Computed values

Ni3Be3P (space group R3m, #160) was studied in r2SCAN, where its K0 equals 176 GPa.